Computed values

Formula; Case; Functional; Remark; Result
inward hopping of C at the Rh (111) facet; 1.8 C atoms/nm², from its most stable site on the surface to that up to 2.15 Å deep; rev-vdW-DF2; -; "overall ΔE‡ (no ZPE correction) 1.11 eV; ZPE(TS) − ZPE(IS) -0.01 eV; frequency prefactor evaluated at 300 °C 7.1e+12 s⁻¹"
α-cristobalite SiO2(101) with 4.9 single silanols per nm²; reaction O-H* + Ni(acac)2 → O-Ni(acac)* + Hacac (first ligand exchange), 1.63 nm² cell; rev-vdW-DF2//r²SCAN+rVV10; "r2SCAN+rVV10 missed its lab check on barriers; a spin crossing wasn't calculated"; overall barrier height, largest energy difference between any state and a later, higher one, counting desorption 2.03 eV
Si(111), with one H on each top Si atom; etch step (*Si)SiF3 + H(g) → *Si• + SiHF3(g) (H• breaking the last Si-Si back bond), 1.15 nm² cell; HSE06-D3(BJ)//r²SCAN+rVV10 with a ωB97M-V cluster correction; "r2SCAN+rVV10 missed its lab check on barriers; no saddle was found; semilocal DFT tends to lower or remove radicals' barriers"; maximum energy climb along the path through desorption, from any state to a later one 0.23 eV
Mo(110) with 0.9×10¹⁴ F/cm² on its terrace; etch step *MoF4 + *F → MoF5(g) (the Mo is an adatom, and takes F from the terrace), 1.12 nm² cell; r²SCAN+rVV10; "not checked against measurements; the open-shell product is less sure"; maximum energy climb along the path through desorption, from any state to a later one 5.19 eV
aminated monoclinic HfO2(001), with 3.8 bridging NH2 and 3.8 bridging OH per nm²; etch step *Hf + *NH2 + HCl(g) → *Hf-Cl + NH3(g) (HCl turning NH2 into NH3), 1.06 nm² cell; rev-vdW-DF2//r²SCAN+rVV10; "not checked against measurements; a better way to the gas may need less; no saddle was found; the barrier from the intact adsorbed state is unknown; the surface is metastable, as it has a lower form"; maximum energy climb along the path through desorption, from any state to a later one 1.06 eV
inward hopping of O at the Ru (0001) facet; 1.7 O atoms/nm², from its most stable site on the surface to that up to 2.15 Å deep; rev-vdW-DF2; -; "overall ΔE‡ (no ZPE correction) 4.06 eV; ZPE(TS) − ZPE(IS) -0.01 eV; frequency prefactor evaluated at 300 °C 5.7e+12 s⁻¹"